Crystal & Case & Theory & Remark & Result \\
\hline
Ru (0001), bare & tris(dimethylamino)silane adsorbed on a full inhibitor layer of butanethiol (bound by BuSH → C4H9S* + ½ H2; 5.7 per nm²), less one molecule per cell,, 1.57 nm² surface unit cell & rev-vdW-DF2//r²SCAN+rVV10 & not checked against measurements & molecular adsorption energy (negative if bound) -0.53 eV \\
non-crystalline HfO$_{2}$ with 6.7 surface OH groups per square nanometer & dicarbonyl(cyclopentadienyl)cobalt adsorbed, lateral cell area 1.19 nm², under 10 Pa of gas & transition-state theory on r²SCAN+rVV10 & not checked against measurements; one patch of a glass that a learned potential made & log10 of the equilibrium fractional coverage by the intact molecule, ignoring reactions (250 °C) -5.0 \\
W (110), bare & reaction Hf(NMe2)4 → C8H23HfN4* + H* (by C-H scission; Hf(NMe2)4 = tetrakis(dimethylamido)hafnium) at a full inhibitor layer of (tert-butyl)(dimethylamino)dimethylsilane (bound by SiMe2(tBu)(NMe2) → SiC8H20N* + ½ H2; 2.0 per nm²), 1.48 nm² surface unit cell & r²SCAN+rVV10 & not checked against measurements; a product has no bond to the surface, and might desorb; the inhibitors move aside, over an unknown barrier & reaction energy (from the separated reactants to the adsorbed products) 1.09 eV \\
bare (100) face of TiN & reaction [C2H5S]* + Mo(CO)6 → [C2H5S]Mo(CO)5* + CO at a full inhibitor layer of diethyl sulfide (bound by Et2S → C2H5S* + C2H5*; 2.2 per nm²), less one molecule per cell,, lateral cell area 1.78 nm², under 10 Pa of gas & transition-state theory on optB88-vdW//r²SCAN+rVV10 & not checked against measurements; an unconfirmed saddle; with estimated vibrations & log10 of the net rate per site in s⁻¹, ignoring competing reactions (150 °C) -1.9; log10 of the net rate per site in s⁻¹, ignoring competing reactions (250 °C) -1.9; log10 of the net rate per site in s⁻¹, ignoring competing reactions (350 °C) -1.9 \\